DFT results

V₅Ag in Cmmm, No. 65 by HSE06 -> N(E) within ~0.2 eV of E_F 0.629 states/eV per atom
MgNiP in P63/mmc by MS-B86bl -> N(E) within ~0.2 eV of E_F 0.543 states/eV per atom
Hf₂WGa₃ in R-3m, No. 166 by HSE06 -> N(E) within ~0.2 eV of E_F 0.405 states/eV per atom, Hill shear modulus 95.04 GPa, Hill-averaged Young's modulus 237.4 GPa, stiffness matrix element C11 262.6 GPa, stiffness matrix element C12 92.86 GPa, stiffness matrix element C13 106.5 GPa
Sc3S2 in R-3m, +2.4% uniaxial strain along [0001] by LDA -> N(E) within ~0.2 eV of E_F 0.963 states/eV per atom, total energy per atom referenced to zero strain 3.794 meV per atom, axial stress under uniaxial loading (tensile positive) 2.872 GPa
NbMnRu₂ in P4/mmm, No. 123 by PBEsol -> N(E) within ~0.2 eV of E_F 0.520 states/eV per atom, mean carrier speed at the Fermi energy 4.006 10⁵ m/s, spin polarisation in the vicinity of the Fermi level 33.06 %, Hill shear modulus 108.9 GPa, Hill-averaged Young's modulus 284.4 GPa, stiffness matrix element C11 378.0 GPa
MnNi₇ in Fm-3m, No. 225 by LDA -> N(E) within ~0.2 eV of E_F 1.484 states/eV per atom, spin polarisation in the vicinity of the Fermi level -36.84 %, largest single-site spin moment (m_max) 2.841 Bohr magnetons
Zr2CuAl2 in P4/mbm by AM05 -> N(E) within ~0.2 eV of E_F 0.497 states/eV per atom
Ti₄Pt in R-3m, No. 166, on the lattice of V4Pt by PBEsol -> N(E) within ~0.2 eV of E_F 1.168 states/eV per atom
C40 VSi₂, +2% biaxial strain in the (11-20) plane, other dimensions held by PBEsol -> N(E) within ~0.2 eV of E_F 0.616 states/eV per atom, total energy per atom referenced to zero strain 15.04 meV per atom, direction-averaged in-plane stress σ_ip (positive for tension) 9.130 GPa
AgCu₅ in P4/mmm, No. 123, +1.5% uniaxial strain along [110] by SCAN+rVV10 -> N(E) within ~0.2 eV of E_F 0.286 states/eV per atom, total energy per atom referenced to zero strain 0.401 meV per atom, axial stress under uniaxial loading (tensile positive) 0.228 GPa
TaNiCu₂ in P4/mmm, No. 123 by HSE06 -> N(E) within ~0.2 eV of E_F 0.517 states/eV per atom, mean carrier speed at the Fermi energy 4.284 10⁵ m/s
NbCd₃ in Pm-3m, No. 221, on the lattice of NbIr3 by mBEEF -> N(E) within ~0.2 eV of E_F 0.277 states/eV per atom, mean carrier speed at the Fermi energy 6.396 10⁵ m/s